First-principles data

DFT-PBEsol run on C3Nb4 (space group R-3m, rhombohedral), (11-20) surface plane, 6.2 Å thick film finished: DOS within ~0.2 eV of E_F = 0.643 states/eV per atom
DFT-PBE run on ordered Zr0.5Ti0.5N (space group P-6m2, hexagonal) finished: DOS within ~0.2 eV of E_F = 0.292 states/eV per atom
WC run on ordered In0.5Ga0.5Bi (space group R-3m, rhombohedral) finished: DOS within ~0.2 eV of E_F = 0.598 states/eV per atom, average band velocity magnitude at E_F = 9.709 10⁵ m/s
DFT-PBEsol run on fluorite-type Al2Cu (space group Fm-3m, cubic) finished: DOS within ~0.2 eV of E_F = 0.280 states/eV per atom, average band velocity magnitude at E_F = 11.39 10⁵ m/s